Computed values

According to ωB97M-V/SMD//B3LYP-D4, the aqueous cleavage of the Hf-N bond of Hf(NH2)3-NHHf(NH2)3 (a cluster model of a nitrogen-rich nitride of Hf) by HF2⁻ (microsolvated by 3 extra waters, 1 mol/L etchant, metal binds the entering ligand first) (remark: this method missed its lab check; includes the metal's uptake of water; the metal may hold too few waters; forms with a further bridge, which can be much lower, were left out) has a TS4 electronic energy for the H-transfer step referenced to the reactants at infinite separation of -524.0 kJ mol⁻¹, an electronic energy of the fourth intermediate relative to the separated reactants (with the bond whole and a new group other than water on the metal) of -551.3 kJ/mol and an electronic energy of the fifth transition state (Hf–N bond breaking) relative to the isolated reactants of -516.1 kJ mol⁻¹.